Crystal, Symmetry, System, Functional, Remark, Result, observed
Rb2Sn2O3, P42/nnm, -, DFT-r2SCAN, -, net moment 0.0 μB/atom, -
SrHgHfZrO6, Pc, -, DFT-r2SCAN, -, shear modulus 76 GPa; Young's modulus 194 GPa, -
BeSiSb2, I-42d, (111) surface, r²SCAN+rVV10, may be polar, surface energy 1.0 J/m2, -
ZnTe (zinc telluride), -, temperature: 300, DFT-r2SCAN, -, lattice thermal conductivity along c at 300 K by the Boltzmann equation in r2SCAN 19.07 W/(m K); rise in the lattice thermal conductivity in r2SCAN at 300 K with one isotope of each element 4.3 %, "thermal conductivity = 0.18 W/(cm K), or 18 W/(m K) (cubic, 300 K)"